Calculated properties

According to r2SCAN+SOC, uranium arsenide (110) in Pm3̄m, cubic (7.3 Å thick) has a total magnetic moment per atom of 1.45 μB/atom. At the HSE06 level, GdZnAsO (100) in P4/nmm, tetragonal (7.9 Å thick) shows a total magnetic moment per atom of 1.75 μB/atom. At the HSE06 level, Fe₃Ni₅ in Cmmm, orthorhombic shows a total magnetic moment per atom of 1.70 μB/atom. At the LDA level, Pd₅Ni₂ (100) in I4/mmm, tetragonal (5.4 Å thick) (remark: doubtful: the cells may differ in a second way, such as a distortion that only some of them made, so their differences needn't come from the stated change) shows a total magnetic moment per atom of 0.38 μB/atom. According to HSE06, the (010) surface of Mg2FeGa3 in Cmcm (8.5 Å film) has a total magnetic moment per atom of 0.46 μB/atom. According to r2SCAN+rVV10, CoCu₃Al₄ (110) in P4/mmm, tetragonal (10.3 Å thick) has a total magnetic moment per atom of 0.08 μB/atom. According to HSE06, Fe₂Co₃Pd₃ in P3m1, trigonal has a total magnetic moment per atom of 1.67 μB/atom. According to PBEsol, Al₂MnWO₈ (100) in Cmmm, orthorhombic (9.3 Å thick) has a total magnetic moment per atom of 0.25 μB/atom. According to GAM, CrTiSiN in R3m has a total magnetic moment per atom of 0.59 μB/atom. According to PBEsol+SOC, Fe₆SiGe₂ (101̄0) in P6̄2m, hexagonal (5.6 Å thick) has a total magnetic moment per atom of 1.43 μB/atom. At the HSE12 level, Pd₂NiAu (110) in P4/mmm, tetragonal (5.9 Å thick) (remark: doubtful: the cells may be in different spin or electronic states, so their differences needn't come from the stated change) shows a total magnetic moment per atom of 0.49 μB/atom. According to WC, Ag₄Ni₅ in C2/m, monoclinic has a total magnetic moment per atom of 0.30 μB/atom. According to r²SCAN, Co₅Cu₃Al₂ in Pm, monoclinic has a total magnetic moment per atom of 0.86 μB/atom. According to HSE06, the (101) surface of Co5Si in P4/mmm (7.4 Å film) has a total magnetic moment per atom of 1.43 μB/atom. At the rev-vdW-DF2 level, RuInI6 in C2 shows a total magnetic moment per atom of 0.12 μB/atom. According to optB88-vdW, Ir₂NiO₆ in P4₂/mnm, tetragonal has a total magnetic moment per atom of 0.14 μB/atom. According to r²SCAN, FrCrSe₂ (112̄0) in R3̄m, rhombohedral (5.8 Å thick) has a total magnetic moment per atom of 0.75 μB/atom. According to HSE06, SrEu3Mg4Bi8 in Amm2 has a total magnetic moment per atom of 1.31 μB/atom. At the r2SCAN-L level, MnCr₂WO₈ in Cmmm, orthorhombic shows a total magnetic moment per atom of 0.75 μB/atom. According to HSE06, LiOsF₆ (101̄0) in R3̄, rhombohedral (4.6 Å thick) has a total magnetic moment per atom of 0.38 μB/atom. At the r²SCAN level, the (100) surface of Rb2RuCl5Br in I4mm (10.6 Å film) shows a total magnetic moment per atom of 0.22 μB/atom. At the PBEsol level, Ti₂VSi₂ (100) in P4/mbm, tetragonal (6.4 Å thick) shows a total magnetic moment per atom of 0.38 μB/atom. According to LDA, a slab cut parallel to the (010) plane of CrPt₅ (around 12 Å in thickness) has a total magnetic moment per atom of 0.39 μB/atom. At the PBEsol level, Co₄Pt₄NiRh₅ in Pm, monoclinic shows a total magnetic moment per atom of 0.71 μB/atom.